compound & symmetry & method & intraband plasma frequency [eV] & root-mean-square Fermi velocity [×10⁵ m/s] & ρλ [×10⁻¹⁶ Ω m²] & ω$_{p}$,min [eV] & ω$_{p}$,max [eV] & ρ$_{0λ}$ along the best axis [×10⁻¹⁶ Ω m²] \\
\hline
Mg$_{4}$NiIn & C2/c & r²SCAN & 4.61 & 6.49 & 16.5 & 4.08 & 5.09 & 14.1 \\
Ti$_{2}$NiRh$_{5}$ & Pbam & r²SCAN & 4.58 & 4.00 & 10.1 & 4.21 & 4.87 & 9.25 \\
ScMgCu$_{10}$ & Pmmm & r²SCAN & 5.72 & 6.47 & 10.3 & 4.73 & 6.76 & 7.86 \\
Ba$_{6}$Au$_{5}$ & Immm & r²SCAN & 3.16 & 4.00 & 21.3 & 2.84 & 3.33 & 19.5 \\
La$_{4}$CoPd$_{3}$ & Pmm2 & r²SCAN & 2.92 & 3.46 & 21.5 & 2.73 & 3.09 & 20.4 \\
Ag7CrF12 & R-3 & r2SCAN+U & 1.05 & 1.48 & 67.0 & 0.77 & 1.17 & 55.4 \\
BaCaPd & P21/m & r²SCAN & 2.01 & 3.54 & 47.3 & 1.52 & 2.29 & 36.3 \\
K$_{3}$Np$_{2}$ZrS$_{6}$ & C2/m & r2SCAN+rVV10 & 1.25 & 2.16 & 77.6 & 0.20 & 1.80 & 41.9 \\